PBEsol run on PbCd3S4 (space group Pm), point defect As_S (next to 3 Cd), 1 of 16 replaced finished: total spin moment per cell = 0.997 μ_B, maximum spin magnetic moment on a single atom = 0.197 μ_B
PBEsol run on Heusler ScPd2Al (space group Fm-3m), point defect Ga_Al, 1 of 8 replaced finished: electronic density of states near the Fermi level (within about 0.4 eV) = 0.510 states/eV per atom
HSE06 run on bismuth orthovanadate (space group Pnna), point defect Hf_V, 1 of 8 replaced finished: computed widest band gap in the vicinity of the Fermi level = 3.072 eV, computed energy gap between occupied and unoccupied states = 0.000 eV
HSE12s run on Au7AgGa2Sb2 (space group I4/mmm) finished: electronic density of states near the Fermi level (within about 0.4 eV) = 0.341 states/eV per atom
r2SCAN+D3(BJ) run on Hf2ZrS2Se4 (space group P-3m1), point defect Ta_Zr, 1 of 4 replaced finished: cell parameter a = 3.699 angstrom, cell parameter along the c axis = 18.29 angstrom, average of the 6 shortest interatomic distances from the doping site = 2.605 angstrom, volumetric strain based on volume per atom = -1.303 %
r2SCAN run on RhNi4CuAl6 (space group Amm2), neutral point defect V_Ni (site 1 of 4), 24-atom host supercell finished: electronic density of states near the Fermi level (within about 0.4 eV) = 0.384 states/eV per atom
r2SCAN run on TaV2N (space group C2/m), (010) surface, 6.5 Å film finished: electronic density of states near the Fermi level (within about 0.2 eV) = 0.716 states/eV per atom
HSE06 run on Pb2Sn2SeTe3(10-10) surface (space group R-3m), 6.4 Å thick layer finished: electron affinity (EA) = 4.20 eV
r2SCAN+D3(BJ) run on delafossite YCuO2 (space group R-3m), point defect Ti_Y, 1 of 7 replaced finished: total spin moment per cell = 1 μ_B
SevenNet-l3i5 (machine-learned potential) run on SrCaNi4Sn2 (space group P-6m2), point defect In_Sn, 1 of 8 replaced finished: substitution energy = 0.63 eV
PBEsol run on Co3Ni4Cu (space group P4mm), point defect Rh_Co (next to 8 Co and 4 Cu), 8.33% Rh substitution finished: cell parameter a = 2.461 angstrom, cell parameter along the c axis = 14.04 angstrom, average of the 12 shortest interatomic distances from the doping site = 2.502 angstrom, volumetric strain based on volume per atom = 1.223 %
LDA run on BaSrPdAg (space group F-43m), neutral Ba vacancy, 32-atom cell, from the pure elements (remark: doubtful: it includes the strain energy of another functional's geometry) finished: defect formation energy = 2.38 eV